DFT results

crystal, symmetry, case, functional, remark, result
Si, Fd-3m, "Si recoil, struck atom bonded to 4 Si, 14.3 eV transferred, single event, 144 atoms per cell, 0 K, initial momentum along [-1 -0.48 0.9], 16° off the direction to a bonded atom, Si lying 2.3 Å downrange at a lateral offset of 0.7 Å", RPBE on r²SCAN geometries, not checked against measurements, "highest potential energy of any trajectory frame, referenced to the ideal crystal 11.08 eV"
Si3N4, -, "recoiling N atom, β-Si3N4 structure, on a threefold axis, bonded to 3 Si, 182-atom cell at 0 K, kicked along [-0.01 0.26 -0.26 -1], 64° from pointing at a bonded neighbour, on a line that passes 1.5 Å from the N atom 2.4 Å ahead, one trajectory after a recoil of 17.2 eV", DFT (r2SCAN), not checked against measurements, "highest potential energy of any trajectory frame, referenced to the ideal crystal 14.27 eV"
MoS2, -, "Mo recoil, 2H polytype, bonded to 6 S, 150-atom cell at 0 K, at r2SCAN+rVV10's lattice, kicked about 3° off the line of one of its bonds, towards that neighbour, 3° from pointing at a bonded neighbour, 130° from the c axis, on a line that passes 0.1 Å from the S atom 2.4 Å ahead, one trajectory after a recoil of 17.2 eV", r²SCAN molecular dynamics, -, E_pot(t = 6.91 fs) − E_pot(perfect crystal) 2.23 eV; E_pot(t = 8.96 fs) − E_pot(perfect crystal) 3.67 eV; E_pot(t = 13.52 fs) − E_pot(perfect crystal) 6.71 eV; E_pot(t = 20.47 fs) − E_pot(perfect crystal) 6.66 eV; E_pot(t = 30.4 fs) − E_pot(perfect crystal) 8.01 eV; E_pot(t = 46.26 fs) − E_pot(perfect crystal) 11.59 eV
Al2O3, -, "Al recoil, corundum structure, PKA coordinated by 6 O, 190-atom supercell at 0 K, recoil direction [0.05 0.95 -1 -0.04], 38° from the direction to a bonded neighbor, impact parameter 0.8 Å with the O atom 4.3 Å ahead, single trajectory, PKA energy 17.2 eV", r²SCAN molecular dynamics, -, E_pot(t = 36.51 fs) − E_pot(perfect crystal) 11.75 eV; E_pot(t = 56.94 fs) − E_pot(perfect crystal) 11.98 eV; E_pot(t = 83.19 fs) − E_pot(perfect crystal) 11.35 eV; E_pot(t = 120.68 fs) − E_pot(perfect crystal) 11.15 eV; E_pot(t = 180.68 fs) − E_pot(perfect crystal) 10.19 eV
MgO, Fm-3m, "Mg recoil, struck atom bonded to 6 O, 97.2 eV transferred, single event, 184 atoms per cell, 0 K, initial momentum along [-0.1 0.11 -1], 8° off the direction to a bonded atom, O lying 2.1 Å downrange at a lateral offset of 0.3 Å", RPBE on r²SCAN geometries, not checked against measurements, "highest potential energy of any trajectory frame, referenced to the ideal crystal 67.38 eV"
HfO2, -, "recoiling O atom, monoclinic baddeleyite structure, axes a < b < c, β = 99°, bonded to 4 Hf, 192-atom cell at 0 K, kicked about 3° off [-100], 43° from pointing at a bonded neighbour, on a line that passes 1.2 Å from the O atom 2.2 Å ahead, one trajectory after a recoil of 20.6 eV", PBEsol on r²SCAN geometries, "not checked against measurements; may be off, as a trajectory didn't conserve energy well", "highest potential energy of any trajectory frame, referenced to the ideal crystal 13.79 eV"
Ge, Fd-3m, "recoiling Ge atom, bonded to 4 Ge, 144-atom cell at 0 K, kicked along [-1 -0.52 -0.09], 43° from pointing at a bonded neighbour, on a line that passes 1.2 Å from the Ge atom 3.8 Å ahead, one trajectory after a recoil of 17.2 eV", r²SCAN molecular dynamics, -, E_pot(t = 6.33 fs) − E_pot(perfect crystal) 0.99 eV; E_pot(t = 8.05 fs) − E_pot(perfect crystal) 1.55 eV; E_pot(t = 11.58 fs) − E_pot(perfect crystal) 2.89 eV; E_pot(t = 19.24 fs) − E_pot(perfect crystal) 4.90 eV; E_pot(t = 27.63 fs) − E_pot(perfect crystal) 4.90 eV; E_pot(t = 41.17 fs) − E_pot(perfect crystal) 6.96 eV
ordered Si0.5Ge0.5, F-43m, "Si recoil, E_PKA = 20.6 eV, one run, T = 0 K, 144 atoms, CN = 4 (Ge), initial velocity ≈3° off [110] and 38° off the PKA→bonded neighbor vector, impact parameter b = 0.2 Å to Si 3.9 Å ahead", r²SCAN molecular dynamics, -, E_pot(t = 36.79 fs) − E_pot(perfect crystal) 9.30 eV; E_pot(t = 55.46 fs) − E_pot(perfect crystal) 10.27 eV; E_pot(t = 82.93 fs) − E_pot(perfect crystal) 12.90 eV; E_pot(t = 124.53 fs) − E_pot(perfect crystal) 15.80 eV; E_pot(t = 187.96 fs) − E_pot(perfect crystal) 14.85 eV; E_pot(t = 275.71 fs) − E_pot(perfect crystal) 11.95 eV